Task: estimate the r2SCAN+DMFT at 600 K with a fixed double counting result for Ta2Co13Ni8B6 (Fm-3m, no. 225) (double counting: fixed, bands: r2scan, kelvin: 600).
Answer: resistivity's change with a tenth of the assumed scattering rate 38 % and paramagnet's electronic thermal conductivity at 600 K by DMFT 15.0 W/(m K)

Task: estimate the optB86b-vdW result for HgAs2 (P6_3/mmc, no. 194) (remark: with spin-orbit coupling).
Answer: energy above competing phases 55 meV/atom